DFT results

crystal; system; theory; remark; result
clean InN(0001)-2×2 with In adatoms; "reaction GeH4(g) → GeH3* + H* (dissociative adsorption; GeH3 goes to the In rest atom and H to the In adatom) at an adatom and the nearest rest atom (bare In and bare In), 1.30 nm² cell"; transition-state theory on RPBE//r²SCAN+rVV10; "r2SCAN+rVV10 missed its lab check on barriers; its electronic state is in doubt; the path was followed in a higher electronic state"; "log10 r (r in s⁻¹ per free site), from the gas phase at 1 Torr and 400 °C -2.4; log10 r (r in s⁻¹ per free site), from the gas phase at 1 Torr and 550 °C -1.2; log10 r (r in s⁻¹ per free site), from the gas phase at 1 Torr and 700 °C -0.4"
Br-terminated Si(100)-(2×1) (one Br per dimer atom); etch step (*Si)2(*SiBr)SiBr + Cl2(g) → (*Si)2SiBrCl + *SiBrCl (Cl2 breaking the Si-Si dimer bond), 1.18 nm² cell; transition-state theory on HSE06-D3(BJ)//r²SCAN+rVV10; "r2SCAN+rVV10 missed its lab check on barriers; a lower path may exist"; "log₁₀ of the barrier-crossing rate (s⁻¹ per free site) from the gas phase at 25 °C and 1 Torr -12.8; log₁₀ of the barrier-crossing rate (s⁻¹ per free site) from the gas phase at 250 °C and 1 Torr -6.2; log₁₀ of the barrier-crossing rate (s⁻¹ per free site) from the gas phase at 600 °C and 1 Torr -2.6; decadic logarithm of the barrier-crossing rate constant in s⁻¹ from the adsorbed state at 25 °C -6.3; decadic logarithm of the barrier-crossing rate constant in s⁻¹ from the adsorbed state at 250 °C 1.4"
α-cristobalite SiO2(101) with a single-silanol density of 4.9 nm⁻²; reaction O-H* + ZnMe2 → O-ZnMe* + CH4 (first ligand exchange), 1.63 nm² cell; transition-state theory on RPBE//r²SCAN+rVV10; r2SCAN+rVV10 missed its lab check on barriers; "log10 of the barrier-crossing rate in s⁻¹ per vacant site from the gas phase at 100 °C and 1 Torr -11.4; log10 of the barrier-crossing rate in s⁻¹ per vacant site from the gas phase at 200 °C and 1 Torr -8.8; log10 of the barrier-crossing rate in s⁻¹ per vacant site from the gas phase at 300 °C and 1 Torr -7.0; log10 of the barrier-crossing rate in s⁻¹ per vacant site from the gas phase at 400 °C and 1 Torr -5.8"
F-terminated Ge(100)-(2×1) (one F per dimer atom); "etch step (*Ge)2GeF2 + HCl(g) → (*Ge)GeClF2 + *GeH (HCl breaking the Ge-Ge back bond; once the site has reacted with 1 F2), 1.28 nm² cell"; transition-state theory on HSE06-D3(BJ)//r²SCAN+rVV10; r2SCAN+rVV10 missed its lab check on barriers; "log₁₀ of the barrier-crossing rate (s⁻¹ per free site) from the gas phase at 25 °C and 1 Torr -21.4; log₁₀ of the barrier-crossing rate (s⁻¹ per free site) from the gas phase at 250 °C and 1 Torr -11.1; log₁₀ of the barrier-crossing rate (s⁻¹ per free site) from the gas phase at 600 °C and 1 Torr -5.5; decadic logarithm of the barrier-crossing rate constant in s⁻¹ from the adsorbed state at 25 °C -15.5; decadic logarithm of the barrier-crossing rate constant in s⁻¹ from the adsorbed state at 250 °C -3.4; decadic logarithm of the barrier-crossing rate constant in s⁻¹ from the adsorbed state at 600 °C 3.0"
dimerized diamond(100)-(2×1) surface with a full monolayer of F, one per dimer atom; etch step F(g) → F (on the site's own C), with the surface's C-C parted (the first reaction of F• near the C-C back bond of (*C)2(*CF)CF), 1.01 nm² cell; transition-state theory on r²SCAN+rVV10; "this method missed its lab check on barriers; another bond may react more easily; semilocal DFT tends to lower or remove radicals' barriers"; "log10 r (r in s⁻¹ per free site) from the gas phase at 1 Torr, 25 °C -32.8; log10 r (r in s⁻¹ per free site) from the gas phase at 1 Torr, 250 °C -17.2; log10 r (r in s⁻¹ per free site) from the gas phase at 1 Torr, 600 °C -8.8; common logarithm of the elementary-step rate constant in s⁻¹ at 25 °C, referenced to the adsorbed state -26.9"